r²SCAN run on SrAg2Ga3 (#63) finished: ρλ along the worst axis = 55.5 ×10⁻¹⁶ Ω m²
r²SCAN run on Hf6O (#162) finished: ρλ along the worst axis = 31.6 ×10⁻¹⁶ Ω m²